DFT results

Cr$_{4}$LuGe$_{2}$ (P4$_{2}$/mnm) was studied in PBE, where its lattice constant a equals 7.105 Å and its lattice constant c equals 4.148 Å.

Within PET-OMat-S (machine-learned potential), Ge$_{3}$Si$_{2}$C (P3m1) ((11$\bar{2}$0) biaxial strain, ε$_{∥}$ = +2%, ε$_{⊥}$ = 0) is found to have an energy relative to the unstrained cell of 9.177 meV/atom and a mean in-plane stress, positive in tension of 3.763 GPa.

Within PET-OMat-S (machine-learned potential), Cu$_{4}$AgPt (Cm) is found to have a lowest optical phonon at the zone centre (negative if imaginary) of 102.4 cm⁻¹.

Within PET-MAD-S 1.6 (machine-learned potential), Ti2ZrMoC4 (P2/m) is found to have a lowest optical phonon at the zone centre (negative if imaginary) of 49.55 cm⁻¹.